Computed values

Compound; Space group; Functional; Static d for like polarisations in the best direction [pm/V]; Powder's static d [pm/V]
wurtzite aluminum nitride; -; r2SCAN, static, by perturbation theory; 3.63; 1.56
In₂AlN₃; Cmc2₁; r2SCAN, static, by perturbation theory; 5.37; 2.79
δ-aluminium oxyhydroxide; Pmn2₁; r2SCAN, static, by perturbation theory; 0.83; 0.49
ordered Sr₀.₅Ca₀.₅AlSiN₃; P1; r2SCAN, static, by perturbation theory; 3.54; 1.81